Simulation summary

When bis(cyclopentadienyl)nickel adsorbed on a full inhibitor layer of (dimethylamino)trimethylsilane (bound by SiMe3(NMe2) + H* → SiC3H9* + C2H7N; 2.8 per nm²), less one molecule per cell, on amorphous SiO2 with 4.1 OH per nm² (1.45 nm² cell) is calculated with r2SCAN+rVV10 (remark: not checked against measurements; one patch of a glass that a learned potential made; the slab has a lower form), the energy of molecular adsorption, with negative values meaning bound is -0.69 eV.
When the reaction O-H* + ZrCp(NMe2)3 → O-Zr(C5H5)(NMe2)2* + HNMe2 (ZrCp(NMe2)3 = (cyclopentadienyl)tris(dimethylamido)zirconium) at a full inhibitor layer of butanethiol (bound by BuSH + OH* → C4H9S* + H2O; 3.3 per nm²) on amorphous HfO2 film surface with an areal OH density of 6.7/nm² (in-plane cell area 1.19 nm²) is calculated with ωB97M-V//r2SCAN+rVV10 (remark: not checked against measurements; a surface atom is drawn up, over an unknown barrier; one patch of a glass that a learned potential made), the E(adsorbed products) − E(separated reactants) is -0.37 eV and the reaction energy from the separated reactants to the separated products is 0.03 eV.
We ran transition-state theory on optB88-vdW//r2SCAN+rVV10 on the reaction SiH2(NEt2)2 → C8H21N2Si* + H* (by C-H scission; SiH2(NEt2)2 = bis(diethylamino)silane) at a full inhibitor layer of aniline (bound by aniline → C6H6N* + ½ H2; 5.4 per nm²) on bare (111) face of copper (cell footprint 1.48 nm², gas pressure set to 10 Pa) (remark: not checked against measurements; a surface atom is drawn up, over an unknown barrier; from a constrained structure, not a true saddle; with estimated vibrations) and found that its Arrhenius parameter E_a for the rate constant from the adsorbed state at 250 °C is 2.41 eV, its decadic logarithm of the rate coefficient in s⁻¹ for reaction out of the adsorbed state at 250 °C is -11.0 and its decadic logarithm of the reaction probability per incident molecule at 250 °C is -23.6.
We ran transition-state theory on r2SCAN+rVV10 on the reaction MoO2Cl2 → MoO2Cl* + Cl* at a full inhibitor layer of CF3C2H4SH (bound by CF3C2H4SH → C3H4SF3* + ½ H2; 5.9 per nm²) on bare Mo(110) (1.54 nm² cell, gas at 10 Pa) (remark: not checked against measurements; from a constrained structure, not a true saddle; the inhibitors move aside, over an unknown barrier; the rate leaves out the wait in a deeper state, so may be far too fast; the top may be a constrained point on the way into the layer; with estimated vibrations) and found that its log10(r_net / s⁻¹) per site at 250 °C, competing reactions neglected is -27.5, its log10(r_net / s⁻¹) per site at 400 °C, competing reactions neglected is -21.5 and its log10(r_net / s⁻¹) per site at 550 °C, competing reactions neglected is -17.6.
When the reaction LaCp3 → C15H14La* + H* (by C-H scission, with the H going to the surface's N; LaCp3 = tris(cyclopentadienyl)lanthanum) on TiN(100) (clean surface) (in-plane cell area 1.16 nm²) is calculated with rev-vdW-DF2//r2SCAN+rVV10 (remark: r2SCAN+rVV10 missed its lab check on barriers), the activation energy from the adsorbed state is 0.82 eV and the transition-state energy relative to the separated reactants is -0.20 eV.
When the reaction [C4H9S]* + HfCl4 → Cl* + [C4H9S]HfCl3* at a full inhibitor layer of butanethiol (bound by BuSH → C4H9S* + ½ H2; 5.7 per nm²), less one molecule per cell, on ruthenium (0001) surface with an ordered (2×2) oxygen adlayer in hcp hollows at 1/4 monolayer coverage (cell footprint 1.76 nm², gas pressure set to 10 Pa) is calculated with transition-state theory on rev-vdW-DF2//r2SCAN+rVV10 (remark: not checked against measurements; from a constrained structure, not a true saddle; the reference layer relaxed to a lower form; the top may be a constrained point on the way into the layer; with estimated vibrations), the log10(r_net / s⁻¹) per site at 150 °C, competing reactions neglected is -21.7, the log10(r_net / s⁻¹) per site at 250 °C, competing reactions neglected is -17.5 and the log10(r_net / s⁻¹) per site at 350 °C, competing reactions neglected is -14.8.
We ran transition-state theory on rev-vdW-DF2//r2SCAN+rVV10 on the reaction SiH2(NEt2)2 → SiH2(NEt2)* + NEt2* (SiH2(NEt2)2 = bis(diethylamino)silane) at a full inhibitor layer of butanethiol (bound by BuSH → C4H9S* + ½ H2; 6.1 per nm²), less one molecule per cell, on bare (110) face of tungsten (cell footprint 1.48 nm², gas pressure set to 10 Pa) (remark: not checked against measurements; from a constrained structure, not a true saddle; the final products' energy is unknown; the inhibitors move aside, over an unknown barrier; the reference layer relaxed to a lower form; the top may be a constrained point on the way into the layer; with estimated vibrations) and found that its log10(r_net / s⁻¹) per site at 150 °C, competing reactions neglected is -40.3, its log10(r_net / s⁻¹) per site at 250 °C, competing reactions neglected is -33.2 and its log10(r_net / s⁻¹) per site at 350 °C, competing reactions neglected is -28.4.
When the reaction Si-H* + Ru(dmbd)(CO)3 → Si-Ru(CO)3(dmbd·H)* (Ru(dmbd)(CO)3 = tricarbonyl(2,3-dimethylbutadiene)ruthenium) on Si(100)(2×1) saturated with one NH2/H pair per dimer (all NH2 on one side of the row) (in-plane cell area 1.18 nm²) is calculated with rev-vdW-DF2//r2SCAN+rVV10 (remark: not checked against measurements), the E(adsorbed products) − E(separated reactants) is 0.02 eV.
We ran transition-state theory on optB88-vdW//r2SCAN+rVV10 on the reaction Hf(MeCp)2Me(OMe) → Hf(MeCp)2(OMe)* + Me* (opening one of the surface's Si-N bonds; Hf(MeCp)2Me(OMe) = methoxo(methyl)bis(methylcyclopentadienyl)hafnium) on a-Si3N4 with 4.3 F/nm² and 4.3 NH/nm² (cell footprint 1.16 nm², gas pressure set to 10 Pa) (remark: r2SCAN+rVV10 missed its lab check on sticking probabilities; its edge-sharing tetrahedra may be unusually reactive; one patch of a glass that a learned potential made; the product can fall back, so it assumes a further step that takes 1 s; the saddle may be that of another motion; the slab has a lower form; with estimated vibrations) and found that its log10(r_net / s⁻¹) per site at 150 °C, competing reactions neglected is -5.9, its log10(r_net / s⁻¹) per site at 250 °C, competing reactions neglected is -5.7, its log10(r_net / s⁻¹) per site at 350 °C, competing reactions neglected is -6.1 and its log10(r_net / s⁻¹) per site at 450 °C, competing reactions neglected is -7.5.
We ran transition-state theory on rev-vdW-DF2//r2SCAN+rVV10 on the reaction Ru(tmm)(CO)3 → Ru(tmm)(CO)2* + CO* (Ru(tmm)(CO)3 = tricarbonyl(trimethylenemethane)ruthenium) at a full inhibitor layer of butylphosphonic acid (bound by BuPO3H2 → PC4H10O3* + ½ H2; 4.8 per nm²) on bare (111) face of platinum (cell footprint 1.67 nm², gas pressure set to 10 Pa) (remark: not checked against measurements; from a constrained structure, not a true saddle; the final products' energy is unknown; the inhibitors move aside, over an unknown barrier; with estimated vibrations) and found that its log10(r_net / s⁻¹) per site at 150 °C, competing reactions neglected is -40.0, its log10(r_net / s⁻¹) per site at 250 °C, competing reactions neglected is -32.7 and its log10(r_net / s⁻¹) per site at 350 °C, competing reactions neglected is -27.7.
When the reaction O-[C6H11]* + Ru(EtCp)2 → O-Ru(EtCp)* + [C6H11]EtCp* (Ru(EtCp)2 = bis(ethylcyclopentadienyl)ruthenium) at a full inhibitor layer of 3-hexyne (bound by hexyne + H* → C6H11*; 2.8 per nm²), less one molecule per cell, on OH-covered wurtzite CoO(0001) (5.7 bridging OH/nm²) as a model for the native oxide on Co (in-plane cell area 1.40 nm²) is calculated with rev-vdW-DF2//r2SCAN+rVV10 (remark: not checked against measurements; this method nearly closes the oxide's gap), the E(adsorbed products) − E(separated reactants) is 1.15 eV.